We ran r2SCAN on Ta3Pt4 intermetallic (I4/mmm, tetragonal) and found that its energy of formation is -0.7 eV/atom.

When cesium silver bromide (Cs2AgBr7) (I4/mmm, tetragonal) is calculated with HSE06, the energy of formation is -0.9 eV/atom.

When Au2Pt7 (P-31m) is calculated with PBEsol, the energy of formation is 0.0 eV/atom.

When Lu3CAs (Cmcm) is calculated with PET-OMat-S (machine-learned potential), the energy of formation is -0.8 eV/atom.

When yttrium zirconium germanide (YZr2Ge4) (Immm, orthorhombic) is calculated with PBEsol, the energy of formation is -0.7 eV/atom.

We ran r2SCAN+SOC on Y3Cu4Al2 intermetallic (C2/m, monoclinic) and found that its energy of formation is -0.4 eV/atom.

We ran PET-MAD-S 1.6 (machine-learned potential) on NbSn2 intermetallic (I4/mcm, tetragonal) and found that its energy of formation is -0.1 eV/atom.

When ruthenium lithium gallium germanide (Ru4LiGaGe2) (P4/mmm, tetragonal) is calculated with r2SCAN (remark: doubtful), the energy of formation is -0.2 eV/atom.

When SrAuZn2Ga (I4mm) is calculated with rev-vdW-DF2 (remark: doubtful: it includes the strain energy of another functional's geometry), the energy of formation is -0.5 eV/atom.

When AlSeF (C2/m, monoclinic) is calculated with rev-vdW-DF2, the energy of formation is -2.0 eV/atom.

We ran PBEsol on NiPdSn2 (P21/m) and found that its energy of formation is -0.3 eV/atom.

When lead zinc tin sulfide (PbZnSnS3) (P3m1, trigonal) is calculated with PBEsol, the energy of formation is -0.5 eV/atom.

We ran PET-OMAD-S (machine-learned potential) on Ti2NbSiGe5 (C2, monoclinic) and found that its energy of formation is -0.5 eV/atom.

When Ge2Cd2STe3 (P4/mmm, tetragonal) is calculated with PBEsol, the energy of formation is -0.2 eV/atom.

We ran PBEsol on BiSb2Te3 (P-3m1, trigonal) (remark: doubtful: it includes the strain energy of another functional's geometry) and found that its energy of formation is -0.1 eV/atom.

We ran PBEsol on Zn8SSe7 (P3m1, trigonal) and found that its energy of formation is -0.7 eV/atom.

When magnesium zinc oxide (Mg3ZnO4) (Cmmm, orthorhombic) is calculated with r2SCAN+rVV10, the energy of formation is -2.7 eV/atom.

Experiment gives RuSi2 (phase not stated) a formation enthalpy of -16 kcal/mol (298 K). We ran PBEsol on ruthenium silicide (RuSi2) (Immm, orthorhombic) and found that its energy of formation is -0.4 eV/atom.

We ran r2SCAN on CsTlVF2Br4 (I-4m2, tetragonal) and found that its energy of formation is -1.9 eV/atom.

We ran PBEsol on barium cobalt nickel phosphide (Ba2CoNi3P8) (P-4m2, tetragonal) and found that its energy of formation is -0.7 eV/atom.

When Sr2CN2H2 (P-3m1, trigonal) is calculated with RPA@r2SCAN, the energy of formation is -0.8 eV/atom.

When Hf3Si2N (P-3m1, trigonal) is calculated with HSE06 (remark: doubtful: it relaxed to a cell whose proportions differ from the given one's by over 8%), the energy of formation is -0.8 eV/atom.

When LaYAgAl (P4mm) is calculated with BLYP (remark: doubtful: it includes the strain energy of another functional's geometry), the energy of formation is -0.4 eV/atom.

We ran r2SCAN+D3(BJ) on NbMoWReSe8 (Pmm2, orthorhombic) and found that its energy of formation is -0.6 eV/atom.

When WPt4Ir3 intermetallic (I4/mmm, tetragonal) is calculated with rev-vdW-DF2 (remark: doubtful: it includes the strain energy of another functional's geometry), the energy of formation is -0.1 eV/atom.

We ran r2SCAN on thallium copper tin telluride (TlCuSnTe3) (P21/m, monoclinic) and found that its energy of formation is -0.2 eV/atom.

We ran SOGGA on ZnHg4SeTe4 (Imm2) and found that its energy of formation is -0.2 eV/atom.

When Lu2FeO4 (I4/mmm) is calculated with r2SCAN (remark: doubtful), the energy of formation is -2.8 eV/atom.

We ran BEEF-vdW on LaCo2Ga intermetallic (P63/mmc, hexagonal) and found that its energy of formation is -0.3 eV/atom.

When Ga5NPAs3 (P1, triclinic) (P1-type order, 40% pairs of dissimilar atoms) is calculated with OFR2 (remark: doubtful: it includes the strain energy of another functional's geometry), the energy of formation is -0.3 eV/atom.

We ran HSE06 on Cr2NiPt5 intermetallic (I4/mmm, tetragonal) (remark: doubtful: it includes the strain energy of another functional's geometry) and found that its energy of formation is -0.4 eV/atom.

When magnesium yttrium tin oxide (MgY2SnO6) (P-6m2, hexagonal) is calculated with MACE-MPA-0 (machine-learned potential), the energy of formation is -2.9 eV/atom.